| compound | symmetry | system | experimental value | method | remark | result |
|---|---|---|---|---|---|---|
| CoTi2Si2 | #127 | neutral Co-on-Si antisite defect, 30-atom cell | - | DFT-PBEsol | - | electronic density of states near the Fermi level (within about 0.4 eV) 0.636 states/eV per atom |
| WSTe | #6 | two-dimensional crystal, 1 layer | - | mTASK | - | ionization potential (IP) 4.77 eV |
| RuIr8 | I4/mmm | (110) surface, 5.7 Å film | - | DFT-r2SCAN | - | surface energy γ 3.12 J/m² |
| CoPd | #164 | - | CoPd (phase not stated): ordered moment = 2 μB (for Co, neutron diffraction) | WC | - | electronic density of states near the Fermi level (within about 0.2 eV) 1.177 states/eV per atom; spin polarization around the Fermi energy -59.07 %; maximum site-projected spin moment 1.865 Bohr magnetons |
| TaFe2Sn | Fm-3m | neutral Fe vacancy, 32-atom cell, from the pure elements | - | DFT-PBEsol | not the ground state; doubtful | defect formation enthalpy ΔHf 0.05 eV |
| SrNbO3 | #140 | neutral O vacancy (6-fold site), 40-atom cell | - | DFT-r2SCAN | - | average outward displacement of the defect's nearest neighbors -0.068 Å; max. displacement of host atoms 0.068 Å |
| Rb2CuAuCl6(100) slab | #139 | 7.0 Å film | - | r2SCAN+D3(BJ) | - | electron affinity (EA) 5.25 eV |
| ScPt2Zn(11-20) slab | #194 | 10.6 Å film | - | DFT-HSE06 | doubtful: it includes the strain energy of another functional's geometry | surface energy γ 1.47 J/m² |
| Ca4Pd2N(100) slab | #139 | 11.7 Å film | - | rev-vdW-DF2 | doubtful: it includes the strain energy of another functional's geometry | surface energy γ 0.75 J/m² |
| Ca3MgF8 | #71 | - | - | DFT-PBEsol | - | isotropic shear modulus μ (Hill approximation) 24.83 GPa; Hill-averaged Young's modulus 67.03 GPa; energy of mixing ΔE_mix (reference states: MgF2 and CaF2, both in space group P42/mnm) 20.85 meV per atom; VRH Poisson's ratio 0.349; polycrystalline P-wave velocity 6.145 km/s; transverse elastic wave velocity in the polycrystal 2.956 km/s |
| pyrite-type SnO2 | Pa-3 | Mg substituting for Sn, 1 in 16 | - | r2SCAN+rVV10 | - | substitution energy 2.19 eV |
| ZrPdSi | Pnma | Zn substituting for Pd, 1 in 8 | - | DFT-r2SCAN | - | computed gap between the highest occupied and lowest unoccupied levels 0.000 eV |
| ordered Cs0.5Rb0.5InO(010) slab | #8 | 5.3 Å film | - | DFT-HSE06 | doubtful: the cells may differ in a second way, such as a distortion that only some of them made, so their differences needn't come from the stated change | computed Eg 1.14 eV |
| Ag5In2Sn | Pmmm | neutral Ag-on-Sn antisite, 32-atom cell | - | DFT-r2SCAN | doubtful: the k-mesh, or the interpolation on it, may be too coarse | electronic density of states near the Fermi level (within about 0.4 eV) 0.300 states/eV per atom |
| BaY2O2 | #139 | - | - | DFT-PBEsol | - | average volume per atom 27.9 Å^3/atom |
| double perovskite LiLa2SbO6 | - | neutral La vacancy, 40-atom cell | - | r2SCAN+rVV10 | - | total spin moment ms of the cell 3 Bohr magnetons; maximum site-projected spin moment 0.644 Bohr magnetons |